Calculated properties

Task: estimate the LDA result for antiperovskite Ba₃SnO.
Answer: calculated band gap 0.00 eV

Task: estimate the MACE-MPA-0 (machine-learned potential) result for TiNi₂SiGe (I4mm, tetragonal) (SL with (m, n) = (1, 1)).
Answer: mean atomic volume 13.6 Å3/atom

Task: estimate the PBEsol+DMFT result for the Co-Al-Ga compound Co₂Al₂Ga (P3̄m1, trigonal).
Answer: maximum PM-phase persistent d-shell moment 0.187 μ_B, max. d-shell μ_inst 1.355 μ_B and quasiparticle mass enhancement factor m*/m_b 1.353

Task: estimate the r2SCAN result for Sc₂Rh₄Ni₂BC (P4/mmm, tetragonal) (SL with (m, n) = (1, 1)).
Answer: formation energy -0.60 eV atom⁻¹

Q: What does PET-MAD-S 1.6 (machine-learned potential) give for the Mg-Hf compound MgHf₂ (R3̄m, rhombohedral)?
A: The mean atomic volume is 22.6 Å3/atom.

Task: estimate the r2SCAN result for the Mg-La-Ga compound Mg₂La₃Ga (Cmmm, orthorhombic).
Answer: near-Fermi-level density of states (DOS, window half-width ≈ 0.4 eV) 0.889 states/eV per atom

Q: What does PBEsol give for the Pd-Sn compound Pd₃Sn (Pmmn, orthorhombic)?
A: The formation energy is -0.52 eV atom⁻¹.

Task: estimate the LDA result for the Cu-In-Sn compound Cu₆InSn (P4/nmm, tetragonal) (SL with (m, n) = (2, 2)).
Answer: near-Fermi-level density of states (DOS, window half-width ≈ 0.4 eV) 0.260 states/eV per atom

Task: estimate the TPSS result for Al₂SeSCl₂ (Pm, monoclinic) (remark: doubtful: it includes the strain energy of another functional's geometry).
Answer: formation energy -1.25 eV atom⁻¹

Q: What does PBEsol give for V₂SiGeO₄ (R3̄m, rhombohedral) (SL with (m, n) = (1, 1))?
A: The formation energy is -1.77 eV atom⁻¹.

Q: What does HSE06 give for BaCdBiH (barium cadmium bismuth hydride) (P4/nmm, tetragonal)?
A: The calculated band gap is 0.41 eV.

Q: What does SCAN give for CrIr3 (Pm-3m)?
A: The net magnetization is 0.33 μ_B/atom.